DFT results

vdW-DF2 gives Hf2ZrNi2Si3 [C2/m] a density of states within about 0.4 eV of the Fermi level of 0.536 states/eV per atom. r2SCAN meta-GGA gives the point defect Pb_Pd in PdAl2 [Fm-3m] (1 in 16) (remark: doubtful) a density of states within about 0.4 eV of the Fermi level of 0.324 states/eV per atom. HSE06 hybrid DFT gives the point defect Al_As (site 2 of 2) in Ca8As5S [I-4] (1 in 10) a density of states within about 0.4 eV of the Fermi level of 0.013 states/eV per atom. DFT (PBEsol) predicts that a neutral O vacancy (next to 2 V and 1 W) in W2TiVO8 [P2/m] (24-atom cell) (remark: not the ground state) has a density of states within about 0.4 eV of the Fermi level of 0.525 states/eV per atom, a spin polarisation near the Fermi level of 4.25 %, a net spin moment of the cell of 3.462 μB and a largest spin moment on one atom of 1.227 μB. SOGGA predicts that a neutral Nb vacancy (site 2 of 2) in TaNb2VN4 [P3m1] (32-atom cell) has a density of states within about 0.4 eV of the Fermi level of 0.272 states/eV per atom. TM predicts that the neutral point defect Ni_Ir in Ru4IrNiAl4 [P4mm] (40-atom cell) has a density of states within about 0.4 eV of the Fermi level of 0.819 states/eV per atom. r2SCAN meta-GGA gives Au substituting for Pd in Ta3Pd2 [I4/mmm] (10% Au) a density of states within about 0.4 eV of the Fermi level of 0.672 states/eV per atom. r2SCAN meta-GGA predicts that the point defect Si_Au in L10 AuCu [P4/mmm] (1 in 16) has a density of states within about 0.4 eV of the Fermi level of 0.286 states/eV per atom. HSE06+D3(BJ) gives the neutral point defect Se_S (site 3 of 3) in ordered SnS0.75Se0.25Te [P3m1] (36-atom cell) a density of states within about 0.4 eV of the Fermi level of 0.160 states/eV per atom. HSE06 hybrid DFT predicts that Zr3Co2Au [P4/mmm] (remark: doubtful: the cells may be in different spin or electronic states, so their differences needn't come from the stated change) has a density of states within about 0.4 eV of the Fermi level of 0.537 states/eV per atom. MS-PBEl gives CaSn4Se6 [Cmm2] a density of states within about 0.4 eV of the Fermi level of 0.385 states/eV per atom. N12 gives the neutral point defect O_i in La3Pt2Zn4 [C2/m] (27-atom cell) a density of states within about 0.4 eV of the Fermi level of 0.719 states/eV per atom.